DFT results

BLYP run on hexagonal Li₆AsSb in P6̄m2, (112̄0) surface, 11.2 Å thin film (remark: doubtful: it includes the strain energy of another functional's geometry) finished: surface formation energy = 0.5 J/m²
r2SCAN+SOC run on MgNbPt2 in P4/mmm, (110) surface, 6.1 Å film (remark: doubtful: it includes the strain energy of another functional's geometry) finished: surface formation energy = 2.0 J/m²
PBEsol run on Y2IrNi in P21/m, (100) surface, 15.6 Å film finished: surface formation energy = 1.0 J/m²
r2SCAN run on rhombohedral IrPtTe₆ in R3̄, (112̄0) surface, 13.1 Å thin film finished: surface formation energy = 0.5 J/m²